With HISS, we obtain for three-coordinate N bonded to three Si atoms in place of a dangling-bond C near the boundary between SiO2 and the ±(0001) faces of 4H-SiC (4H-SiC(000-1) C-face/SiO2, interface no. 2, 1.0 Å on the semiconductor side) (remark: one site in one model; shallow levels aren't counted) a stable net charge throughout the forbidden gap of the 4H polytype of SiC of 0.00 e.